r2SCAN+rVV10 predicts that the reaction OctSH → C8H17S* + H* (by S-H scission, opening one of the surface's Si-O bonds; OctSH = 1-octanethiol) on methylated a-SiO2 (SiOCH model) with 2.8 Si-CH3 and 1.4 OH per nm² (2.90 nm² supercell) (remark: one patch of a glass that a learned potential made; the slab may have a lower form) has a bond distance of the new H-O bond in the final state of 0.97 Å and a bond distance of the new S-Si bond in the final state of 2.11 Å. r2SCAN+rVV10 gives the reaction C3H9Si* + H2O → C3H10OSi + H* at a full inhibitor layer of hexamethyldisilazane (bound by SiMe3(NHSiMe3) + H* → SiC3H9* + SiC3H11N; 2.5 per nm²) on amorphous HfO2 with 6.7 OH per nm² (1.19 nm² cell) (remark: one patch of a glass that a learned potential made) a bond distance of the new H-O bond in the final state of 0.96 Å. r2SCAN+rVV10 predicts that the reaction aniline → NHPh* + H* (by N-H scission) on non-crystalline Al2O3 with an areal fluorine density of 7.2 atoms nm⁻² (1.11 nm² supercell) (remark: one patch of a glass that a learned potential made; the slab has a lower form) has a bond distance of the new H-O bond in the final state of 0.97 Å and a bond distance of the new N-Al bond in the final state of 1.80 Å. r2SCAN+rVV10 gives the reaction RuO3(OH)* + H2 → (RuO3(OH)·H2)* (with its H-H bond parted) on hydroxylated monoclinic ZrO2(-111), with 4.5 bridging OH per nm², carrying the product of O-H* + RuO4 → O-RuO3(OH)* (1.33 nm² supercell) a length of the new H-O bond in the product (shorter of two) of 0.97 Å and a length of the new H-O bond in the product (longer of two) of 0.97 Å.